Task: estimate the r2SCAN result for the (10-10) surface of Mg2AuAl (P63/mmc) (ending in 2 Al over Mg2Au).
Answer: work function 4.16 eV

Task: estimate the r2SCAN+rVV10 result for the (010) face of Co1 Tb6 Te2 (Pmc21) (outermost layer Tb, subsurface Te).
Answer: work function 3.15 eV

Q: What does r2SCAN give for the (111) face of A15 V3Au (Pm-3n) (outermost layer Au, subsurface 3 V)?
A: The work function is 4.19 eV.

Task: estimate the r2SCAN result for the (100) face of Ni1 Pd3 (P4/mmm) (outermost layer NiPd, subsurface 2 Pd).
Answer: work function 4.43 eV

Task: estimate the r2SCAN result for the (100) face of In8 Rh1 U2 (P4/mmm) (outermost layer U2RhIn3, subsurface 5 In).
Answer: work function 3.67 eV

Task: estimate the r2SCAN result for the (001) face of Ca2 Ni3 (Cmce) (outermost layer a half-occupied layer of Ni, subsurface Ca).
Answer: work function 2.82 eV

Task: estimate the r2SCAN result for the (100) face of L21 Co2HfAl (outermost layer HfAl, subsurface 2 Co).
Answer: work function 3.49 eV

Q: What does r2SCAN give for the (10-10) face of Al3 La9 O2 (P-3m1) (outermost layer 2 La, subsurface LaAlO, 2 La and LaAlO)?
A: The work function is 2.75 eV.

Q: What does r2SCAN give for the (0001) face of Nb4 Ni1 S8 (P63/mmc) (outermost layer Ni, subsurface 4 S)?
A: The work function is 4.37 eV.

Task: estimate the r2SCAN+rVV10 result for the (011) surface of Hg3Bi4Sb2 (P-1) (ending in half a plane of Hg over Bi2Sb, pattern: 1 of 2 that end so).
Answer: work function 4.23 eV

Q: What does r2SCAN give for the (100) face of A-site-ordered perovskite SrCu3Fe4O12 (outermost layer SrCu3O4, subsurface 4 O)?
A: The work function is 3.73 eV.

Q: What does r2SCAN give for the (100) surface of Y2Co3Al9 (Cmcm) (ending in CoAl2 over Y)?
A: The work function is 4.03 eV.